Computed values

Ru(EtCp)2 adsorbed on Al-terminated RuAl(100) precovered with 1.9 CH3CH(CH2)CH3 per nm², cell cross-section 1.61 nm^2; optB88-vdW//rev-vdW-DF2 (remark: the same calculation in rev-vdW-DF2 missed its lab check on clean surfaces); adsorption energy, with more negative values meaning stronger binding: -1.40 eV; shift in adsorption energy vs. the clean surface (positive if weaker): -0.52 eV
surface reaction CHF₂_ads → CF₂_ads + H_ads on single-crystal Rh(100); RPBE//rev-vdW-DF2 (remark: not checked against measurements); energy of reaction with all species adsorbed separately: -0.43 eV
HfC (space group #225), Fe in solid solution, chemical potentials bounded by the elemental phases or spontaneous vacancy formation, competing compounds not considered; PBEsol on r2SCAN geometries (remark: the same calculation in r2SCAN missed its lab check); Q (V_C mechanism, equilibrium, Hf-rich, from the most stable site): 2.43 eV; Q (V_C mechanism, equilibrium, C-rich, from the most stable site): 6.08 eV
bixbyite In₂O₃ (space group #206), Mo(In)–V(In) pair, defect charge 0, sites: In (6 × O at 2.18 Å) and In (6 × O at 2.13–2.23 Å); r2SCAN meta-GGA (remark: such values missed their lab check, which had only other elements); In 3d binding energy shift relative to defect-free bulk in the initial-state approximation (single atom 2.9 Å from the defect centre): 0.07 eV; In 3d binding energy shift relative to defect-free bulk in the initial-state approximation (single atom 3.0 Å from the defect centre): 0.05 eV; initial-state In 3d BE shift vs. the perfect crystal (avg. of 2 atoms, 4.4 Å from defect center): -0.52 eV; In 3d binding energy shift relative to defect-free bulk in the initial-state approximation (single atom 5.0 Å from the defect centre): -0.61 eV
a free-standing (111) film of 5 cation layers cut from polar orthorhombic (Pca21) ZrO2, polar axis c, with 4 H2O taken up on each face per 46 Å² cell; LDA on r2SCAN+rVV10 geometries (remark: not checked against measurements; some molecules are loosely bound and turn easily; sensitive to the arrangement of H); vacuum level step across the film (positive-polarization side minus negative-polarization side): -1.10 eV
amorphous In-Zn oxide (In:Zn = 1:3), O atom (bonded to 2 In and 2 Zn; 3.13 Å from the defect) (the lower in shift of 2 such) at an O vacancy holding one H (charge +1; as H on metal; the missing O was bonded to 1 In and 3 Zn; nearest metals Zn at 1.8 Å, Zn at 2.0 Å, In at 2.4 Å, Zn at 2.5 Å and Zn at 3.0 Å); r2SCAN meta-GGA (remark: not checked against measurements; a learned potential made the glass; without the cell's charged background, about 0.2 eV higher per unit of positive charge; with the core hole its sign may differ); initial-state O 1s binding energy relative to the average for oxygen in the defect-free film: 0.00 eV; initial-state contribution to the O 1s binding energy shift, referenced to the same atom with no defect present: 0.06 eV
beta-Ga2O3 (space group C2/m), C on O's site next to S on O's site, charge +1, spin 1/2, on the O site with 3 Ga at a mean 1.91 Å and the O site with 3 Ga at a mean 1.91 Å, about C1 symmetry, nucleus: Ga with 5 O at 1.92 to 2.02 Å, 2.64 Å from the atom with the most spin; DD-PBE0 on HSE06 geometries (remark: this charge is never the stable one; the isotropic part lacks core polarization); Fermi contact term for ⁶⁹Ga: 32.2 MHz; ⁶⁹Ga anisotropic hyperfine parameter b (A∥ = a + 2b): 7.40 MHz
the reaction N2H4* → 2 NH2* on Ru(10-15) precovered with 1.2 chd per nm², 1.69 nm² cell, chd: 1,3-cyclohexadiene; harmonic transition-state theory on optB88-vdW//rev-vdW-DF2 (remark: the same calculation in rev-vdW-DF2 missed its lab check on clean surfaces' barriers); lg(k_fwd/s⁻¹) at 200 °C: 12.1; lg(k_fwd/s⁻¹) at 300 °C: 12.3; lg(k_fwd/s⁻¹) at 400 °C: 12.5; log₁₀(k_−1/s⁻¹), reverse step, per site with θ = 1 for each reacting adsorbate, T = 300 °C: -10.6
HfO₂ (space group #29), La(Hf) center, total spin moment of 2 μB in the +1 charge state and 1 μB in the 0 charge state, with a metastable structure in the 0 charge state; r2SCAN meta-GGA (remark: the same atoms are lower as another defect; from an extrapolated curve; such barriers missed their lab check, and real ones can be far lower); classical hole capture barrier at charge 0 from the configuration coordinate diagram: 0.17 eV; activation barrier for capture of a hole at charge 0, Marcus model: 0.17 eV
amorphous Ga-Zn oxide (Ga:Zn = 1:1), Zn atom (with a share of the trapped electrons; neighbours O at 1.95, 2.07 and 2.10 Å; nearest metal Ga at 2.43 Å; 1.54 Å from the defect) at an O vacancy (charge 0; the missing O was bonded to 1 Ga and 2 Zn; nearest metals Ga at 1.4 Å, Zn at 1.5 Å, Zn at 1.8 Å, Ga at 3.3 Å and Ga at 3.4 Å); HSE06 ΔSCF on r2SCAN geometries (remark: not checked against measurements; a learned potential made the glass); EB(Zn 2p) − ⟨EB(Zn 2p, defect-free film)⟩: 0.44 eV
the gas-phase protolysis SiCl4 + (CH3)2NNH2 → SiCl3NHN(CH3)2 + HCl; transition-state theory with Eckart tunneling on ωB97M-V//ωB97X-D3(BJ) (remark: this method missed its lab check on rates); log₁₀ reaction probability per collision (100 °C, high-pressure limit): -15.1; log₁₀ reaction probability per collision (200 °C, high-pressure limit): -13.1; log₁₀ reaction probability per collision (300 °C, high-pressure limit): -11.8; log₁₀ reaction probability per collision (400 °C, high-pressure limit): -10.9
SiC (space group P63mc), recoiling C atom, 4H polytype, on one of the polytype's inequivalent sites, bonded to 4 Si, 192-atom cell at 0 K, kicked about 3° off the line of one of its bonds, away from that neighbour, 68° from pointing at a bonded neighbour, 112° from the c axis, on a line that passes 1.6 Å from the Si atom 3.2 Å ahead, one trajectory after a recoil of 22.6 eV; r2SCAN molecular dynamics; PKA kinetic energy at t = 24.41 fs: 4.85 eV; PKA kinetic energy at t = 36 fs: 2.29 eV; PKA kinetic energy at t = 54.6 fs: 1.36 eV; PKA kinetic energy at t = 80.75 fs: 0.16 eV; PKA kinetic energy at t = 122.53 fs: 0.21 eV; PKA kinetic energy at t = 180.21 fs: 0.08 eV
amorphous In-Ga-Zn oxide (In:Ga:Zn = 1:3:6), O atom (bonded to 1 In, 1 Ga and 1 Zn; 2.95 Å from the defect) at an O vacancy with one H 3.6 Å away (charge -1; as H on metal; the missing O was bonded to 4 Zn; the metals nearest to the vacant site are Zn at 1.6 Å, In at 1.6 Å, Zn at 1.9 Å, Zn at 3.3 Å and Zn at 3.5 Å); r2SCAN meta-GGA (remark: such values missed their lab check; a learned potential made the glass; metals trap two of the electrons, and in HSE06 such forms are almost never as stable as charge +1); oxygen-17 quadrupolar coupling C_Q: 5.34 MHz; asymmetry parameter η of the electric field gradient tensor: 0.24
regular Si-Si bond with added H and F near the interface of SiO2 on Si0.75Ge0.25(001) strained to Si, within Si₀.₇₅Ge₀.₂₅, 1.6 Å from interface no. 1; TASK (remark: one site in one model; one charge is only metastable; its depth differs with its charge; the same calculation in HSE06 missed its lab check); +1/0 trap level above the Si₀.₇₅Ge₀.₂₅ valence band edge: -0.91 eV
(101) surface of α-cristobalite SiO₂ with 4.9 Q³ silanols/nm², band of the O-H stretch of weakly hydrogen-bonded OH bonded to La and Si (mixed with the O-H stretch of weakly hydrogen-bonded OH bonded to Si; one mode per cell) at the reacting site after the step La-O-H* + Hf(NMe2)4 → La-O-Hf(NMe2)3* + HNMe2 (earlier: LaCp3 binds at O-H and loses Cp as CpH, then H2O replaces the grafted group's Cp with OH, releasing CpH (twice)), supercell cross-section 1.6 nm²; rev-vdW-DF2 (remark: not checked against measurements; other bonds also changed, which the equation doesn't show; the product may have lower forms); infrared band strength per cell for out-of-plane polarisation: 0.8 km/mol
InGaZnO₄ (space group #10), Re(Ga) center, Ga and Zn ordered in rows, charge +1, spin 3/2, about C1 symmetry, nucleus: In with 6 O at 2.13 to 2.25 Å, 3.7 Å from the atom with the most spin; DD-PBE0 on HSE06 geometries; N↑ − N↓ in the atom's Voronoi cell: 0.005 electrons
non-crystalline Ga-Zn oxide of metal composition Ga:Zn = 5:1, O atom (bonded to 2 Ga and 1 Zn; 2.51 Å from the defect) at an O vacancy (charge +2; the missing O was bonded to 3 Ga; nearest metals Ga at 2.2 Å, Ga at 2.5 Å, Ga at 2.6 Å, Ga at 3.1 Å and Zn at 3.1 Å); r2SCAN meta-GGA (remark: such values missed their lab check; a learned potential made the glass); oxygen-17 quadrupolar coupling C_Q: 6.57 MHz; asymmetry parameter η of the electric field gradient tensor: 0.36
zinc-blende GaAs (space group F-43m), Sn on Ga's site next to a vacancy of Ga, charge -1, spin 1/2, about C1 symmetry, nucleus: Sn with 4 As at 2.58 to 2.61 Å, part of the defect, 4.6 Å from the atom with the most spin; DD-PBE0 on HSE06 geometries (remark: probably depends on the cell's size; sensitive to the k-mesh; rough, as it's sensitive to the k-mesh; the isotropic part lacks core polarization); Fermi contact term of the ¹¹⁹Sn hyperfine interaction: 5.74 MHz; anisotropic ¹¹⁹Sn hyperfine coupling constant b (A∥ = a + 2b): -1.29 MHz
first intermediate in the aqueous oxidation of the Ge-Ge bond of Ge(OH)F2-GeH3 (a cluster model of germanium) by H2O2, 3 further explicit waters, etchant at 1 mol/L, multistep oxidation; at this point: with the bond broken and nothing in its place; B3LYP-D4/C-PCM; germanium–germanium separation along the bond to the leaving group: 5.435 angstrom
zircon-type HfSiO₄, P(Si)–Y(Hf) pair, charge -1, spin 1/2, about C1 symmetry, nucleus: O with 1 P at 1.61 Å and 2 Hf at 2.19 to 2.30 Å, 1.61 Å from the atom with the most spin; PBEsol on HSE06 geometries (remark: this charge is never the stable one); isotropic ¹⁷O HFCC: -30.3 MHz; ¹⁷O anisotropic hfi parameter (A∥ − a)/2: -5.38 MHz; ¹⁷O nuclear quadrupole coupling e²Qq/h: -5.39 MHz; N↑ − N↓ in the atom's Voronoi cell: 0.038 electrons
O vacancy near the amorphous SiO₂/amorphous InGaZnO₄ interface, in the amorphous SiO₂, 1.5 Å away from interface 2; HSE06 hybrid DFT (remark: one site in one model; one charge is only metastable; includes a wider rearrangement of the stack; an unsure charge correction; this method missed its lab check); (+2/+1) charge transition level above the VBM of amorphous InGaZnO₄: 5.27 eV
HO₂⁻ (O-O intact) cleavage of the Ta-N bond of TaO(OH)₂-NHTaO(OH)₂ in aqueous solution, a cluster model of the oxidised surface of Ta nitride, 3 extra explicit H2O, [etchant] = 1 M, incoming ligand coordinates to the metal first; PBE0-D3(BJ)/SMD//B3LYP-D4 (remark: this method missed its lab check; includes the metal's uptake of water; the metal may hold too few waters; forms with a further bridge, which can be much lower, were left out); ΔG of TS1 for Ta-O bond formation at 25 °C with respect to the separate reactants: -121.7 kJ/mol; Gibbs free energy of the first intermediate (bond intact, new non-water ligand on the metal) relative to the separated reactants at 25 °C: -140.1 kJ/mol; ΔG(separated reactants → TS2) at 25 °C (H transfer): -130.9 kJ/mol; Gibbs free energy of the second intermediate (bond intact, new non-water ligand on the metal) relative to the separated reactants at 25 °C: -162.2 kJ/mol; ΔG of INT3 vs. separated reactants (bond intact, new ligand other than H2O on the metal, 25 °C): -179.3 kJ/mol
tetragonal SrTiO₃, vanadium atom occupying a Ti lattice site, charge -1, spin 1, about C1 symmetry, nucleus: O with 1 Ti at 1.88 Å, 1 V at 1.99 Å and 3 Sr at 2.66 to 2.76 Å, 1.99 Å from the atom with the most spin, mean of 2 alike; PBEsol on HSE06 geometries (remark: some of the distortion may be the host's own); isotropic ¹⁷O HFCC: 2.93 MHz; ¹⁷O anisotropic hfi parameter (A∥ − a)/2: -0.74 MHz; ¹⁷O nuclear quadrupole coupling e²Qq/h: -0.98 MHz; N↑ − N↓ in the atom's Voronoi cell: 0.003 electrons
polar orthorhombic Hf₀.₅Zr₀.₅O₂ (space group Pca2_1) with 3.12% of the cations replaced by Sr and 6.25% by Ta, stress-free boundary conditions, one quasirandom Zr₁₅Hf₁₄Ta₂SrO₆₄ simulation cell, whole-cell polarization switching that swaps polar and spacer layers; r2SCAN+rVV10 (remark: not checked against measurements); ΔEsw (switching barrier): 55.7 meV per formula unit; reaction energy of polarization switching, E_final − E_initial, without dopant rearrangement: 0.4 meV per formula unit; half the switched polarization along c: 53.8 μC cm⁻²